Formula & Symmetry & System & Theory & Remark & Result \\
\hline
SiI2CH3/TaSi2(10-12) (Si-terminated) & - & - & rev-vdW-DF2 & - & net Bader charge on the adsorbate -0.35 e; work function change on adsorption (one adsorbate per 1.53 nm²) -0.20 eV; highest harmonic wavenumber of the adsorbate 3031 cm-1 \\
rutile-phase TiO2 doped substitutionally with 1 Gd in place of Ti and interstitially with 1 H per 8 formula units & - & lowest arrangement found, stress-free, space group P1, the ideal rutile cell's axes a ≤ b & DFT-PBEsol & the same calculation in r2SCAN+rVV10 missed its lab check; the cell is polar, so this may be a frozen ferroelectric's response; undoped rutile TiO2 comes out much too soft & soft-mode frequency along a 185 cm-1; soft-mode frequency along b 185 cm-1; soft-mode frequency along c 108 cm-1; soft-mode share of the ionic permittivity along a 0.23; soft-mode share of the ionic permittivity along b 0.22; soft-mode share of the ionic permittivity along c 0.33 \\
isolated neutral Tc–La atom pair & - & lowest electronic state found, head-on collision, by centre-of-mass energy & scalar-relativistic MP2 & not checked against measurements & distance of closest approach (at 100 eV) 1.190 Å; distance of closest approach (at 300 eV) 0.966 Å; distance of closest approach (at 3000 eV) 0.516 Å \\
gas-phase dissociative ionization e⁻ + MoCl(PMe3)2 → Mo(PMe3)2 + Cl⁺ + 2 e⁻ & - & - & r2SCAN-D4//ωB97X-D3(BJ) & not checked against measurements & thermochemical threshold energy at 0 K 18.26 eV \\
gaseous TiF3 & - & name: titanium trifluoride & B2GP-PLYP-D3(BJ)//ωB97X-D3(BJ) & - & vertical ionization energy 9.70 eV \\
zinc-blende GaP & F-43m & Hf on Ga's site, charge +1, no free-carrier scattering & PBEsol (partly with r2SCAN force constants) + T-matrix and Boltzmann transport & the same calculation in r2SCAN missed its lab check on dopants that give free carriers; the defect's scattering is probably a little low; from a small supercell, whose images affect the defect strongly & lattice thermal conductivity at 300 K (1e17 defects/cm³) 95.2 W/(m K); lattice thermal conductivity at 300 K (1e18 defects/cm³) 84.8 W/(m K); lattice thermal conductivity at 300 K (1e19 defects/cm³) 57.5 W/(m K); lattice thermal conductivity at 300 K (1e20 defects/cm³) 28.5 W/(m K); lattice thermal conductivity at 300 K (1e21 defects/cm³) 11.1 W/(m K) \\
Zr3Cu4Si2 & P-62m & r2SCAN structure & PBEsol + Boltzmann transport with a constant mean free path & the same calculation in r2SCAN missed its lab check & apparent carrier density from the size of the mean Hall coefficient at 295 K 0.812 ×10²² cm⁻³; Hall mobility at 295 K per nm of mean free path 2.39 cm²/(V s) \\
amorphous In-Ga-O with In:Ga = 2:1 & - & O atom (bonded to 3 In and 1 Ga; 3.59 Å from the defect) at interstitial H (charge +1; as a hydroxyl; nearest metals Ga at 2.5 Å, Ga at 2.6 Å, In at 2.7 Å, In at 2.8 Å and In at 2.9 Å) & DFT-r2SCAN & not checked against measurements; a learned potential made the glass; without the cell's charged background, about 0.2 eV higher per unit of positive charge; with the core hole its sign may differ & initial-state O 1s binding-energy shift (relative to its element's mean in the defect-free film) -0.05 eV; initial-state O 1s binding-energy shift (relative to the same atom without the defect) 0.07 eV \\
monoclinic HfO2 & P21/c & interstitial W, charge +1, spin 1/2, about C1 symmetry, nucleus: Hf with 7 O at 2.07 to 2.31 Å and 1 W at 2.59 Å, 2.59 Å from the atom with the most spin & r2SCAN on HSE06 geometries & hardly checked against measurements for such a metal; the isotropic part lacks core polarization & isotropic ¹⁷⁷Hf hyperfine coupling a 2.22 MHz; axial ¹⁷⁷Hf hyperfine coupling b (A∥ = a + 2b) 1.27 MHz \\
initially bare TiN(100), then modified (N replaced by O: 8.4 per nm²) & - & recoil ejection of O from the surface, kick along the outward normal to the O atom, which has 5 O-Ti bonds to the surface and lies 0.18 Å below the highest atom, 0.71 nm² cell at 0 K & PBEsol on r2SCAN geometries & not checked against measurements & frozen-atom removal energy (to take neutral O far away with every atom frozen) 8.89 eV \\
monoclinic HfO2(010) between Mo(110) electrodes & - & Hf atom (bonded to 6 O at 2.03 to 2.33 Å; 2.9 Å into the monoclinic HfO2(010) from the electrode's outer plane) in a stack & PBEsol ΔSCF on r2SCAN geometries & atoms' shifts narrowly missed their lab check; one small model of the interface; a final state screened by an electron from the metal, up to 1 eV under the poorly screened one; the oxide's binding energies are probably too high & difference of the Hf 4f binding energy from that of gaseous HfF4 (the solid's counted from the Fermi level, and the gas's from the vacuum level) -8.92 eV \\
a-SiO2 with 4.1 OH/nm² & - & reaction O-H* + O-Si(SiCl3)Cl2* → (O)2Si(SiCl3)Cl* + HCl (later ligand exchange; following O-H* + Si2Cl6 → O-Si(SiCl3)Cl2* + HCl; the grafted Si is bonded to one O of the surface; SiCl3 = trichlorosilyl), 1.45 nm² cell & r2SCAN+rVV10 & one patch of a glass that a learned potential made & Bader charge of the reacting O atom at the transition state -1.54 e; Bader charge of the reacting H atom at the transition state 0.63 e; Bader charge of the reacting Si atom at the transition state 2.28 e; Bader charge of the reacting Cl atom at the transition state -0.69 e \\
polar orthorhombic (Pca21) HfO2 with Y on 6.25% of the cation sites, Si on 3.12% of the cation sites and compensating vacancies on 1.56% of the O sites & - & stress-free, one quasi-random Hf29Y2SiO63 cell, uniform polarization reversal through the tetragonal structure & DFT-r2SCAN & the same calculation in r2SCAN+rVV10 missed its lab check; real films switch at far lower fields & intrinsic coercive field from the path's steepest slope (forward) 11.4 MV/cm; intrinsic coercive field from the path's steepest slope (backward) 8.1 MV/cm \\
the reaction CH3NCH2* → CH2NCH2* + H* on Ni-terminated δ-Ni2Si(100) (axes b < a < c) & - & - & r2SCAN+rVV10//rev-vdW-DF2 & the same calculation in rev-vdW-DF2 missed its lab check & activation barrier from the adsorbed reactant 0.66 eV; energy of the transition state relative to the gas-phase reactant -1.01 eV \\
amorphous mixed oxide of indium, gallium and zinc in the atomic proportions 1:3:6 & - & O atom (bonded to 1 Ga and 3 Zn; 2.46 Å from the defect) at an O vacancy (charge 0; the missing O was bonded to 1 Ga and 2 Zn; nearest metals Ga at 1.5 Å, Zn at 1.6 Å, Zn at 2.6 Å, Ga at 2.9 Å and Zn at 3.7 Å) & DFT-r2SCAN & such values missed their lab check; a learned potential made the glass; includes a lasting rearrangement of the glass & quadrupole coupling C_Q of ¹⁷O 1.17 MHz; field-gradient asymmetry η 0.60 \\
gas-phase reaction InCp → In + Cp & - & - & a collision-limit estimate on ωB97M-V//PBE0-D3(BJ) & not checked against measurements; spin-orbit coupling is treated only roughly & log10 of an upper bound on the high-pressure rate constant in s⁻¹ (200 °C) -16.6; log10 of an upper bound on the high-pressure rate constant in s⁻¹ (300 °C) -10.7; log10 of an upper bound on the high-pressure rate constant in s⁻¹ (400 °C) -6.6 \\